crystal & space group & case & functional & result \\
\hline
tetracalcium phosphate (Ca$_{4}$O(PO$_{4}$)$_{2}$) & - & - & r2SCAN & shortest P–O bond length 1.52 Å; shortest Ca–O bond length 2.13 Å \\
La$_{2}$ScRh$_{4}$Sn$_{3}$ & P$\bar{4}$m2, tetragonal & - & r2SCAN & intraband plasma frequency 3.12 eV; square root of the mean-square Fermi velocity 3.46 ×10⁵ m/s; λ × ρ$_{0}$ 19.3 ×10⁻¹⁶ Ω m²; minimum unscreened plasma frequency 2.39 eV; largest intraband plasma frequency 3.43 eV; resistivity × MFP along the best axis 16.0 ×10⁻¹⁶ Ω m² \\
PdSb$_{2}$O$_{4}$ & P4/ncc, tetragonal & 121Sb nuclear gamma resonance (NGR) spectrum & r2SCAN & δ(Sb) relative to InSb -3.70 mm/s; Sb quadrupole coupling constant 15.82 mm/s; electric field gradient V$_{zz}$ at Sb -36.1 ×10²¹ V/m²; Sb-site field-gradient asymmetry parameter 0.47 \\
C$_{14}$H$_{14}$O$_{5}$ & P$\bar{1}$, triclinic & - & r2SCAN+rVV10 & average net Bader charge per C atom 0.36 e; average net Bader charge per H atom 0.06 e; average net Bader charge per O atom -1.18 e \\
Y$_{3}$Mg$_{3}$Au$_{2}$Al & P$\bar{6}$2m, hexagonal & - & r2SCAN & Y 4d orbital occupancy per atom 2.3; occupied Y 4d band center relative to the Fermi level -1.94 eV; Au 5d orbital occupancy per atom 9.6; occupied Au 5d band center relative to the Fermi level -5.05 eV; Al 3p orbital occupancy per atom 3.3; occupied Al 3p band center relative to the Fermi level -2.04 eV \\
Nb$_{5}$Cu & Cmmm, orthorhombic & - & r2SCAN & real dielectric function ε$_{1}$(633 nm) -11; imaginary part of the dielectric function at 633 nm 27 \\
Ba$_{6}$AsTe$_{2}$Cl$_{3}$ & C2/m, monoclinic & - & r2SCAN+rVV10 & average net Bader charge per Ba atom 1.29 e; average net Bader charge per As atom -1.95 e; average net Bader charge per Te atom -1.49 e; average net Bader charge per Cl atom -0.94 e \\
C$_{30}$H$_{39}$N$_{3}$O$_{7}$ & P1, triclinic & - & r2SCAN+rVV10 & volume 8.8 A^3/atom \\
Fr2NpO3 & Cmc21 & - & r2SCAN+U & calculated bandgap energy 1.40 eV \\
Ca$_{2}$RhGa$_{3}$ & R$\bar{3}$m, rhombohedral & - & r2SCAN & density of states at the Fermi energy 0.40 per eV per atom \\
PbTh$_{2}$N$_{2}$ & I4/mmm, tetragonal & - & r2SCAN & unsigned on-site spin magnetic moment (Pb, w/ SOC) 0.00 Bohr magnetons \\
Co₂CeGe₂ & No. 139 & - & r2SCAN & intraband plasma frequency 3.60 eV; square root of the mean-square Fermi velocity 3.26 ×10⁵ m/s; λ × ρ$_{0}$ 15.4 ×10⁻¹⁶ Ω m²; minimum unscreened plasma frequency 3.41 eV; largest intraband plasma frequency 3.95 eV; resistivity × MFP along the best axis 14.3 ×10⁻¹⁶ Ω m² \\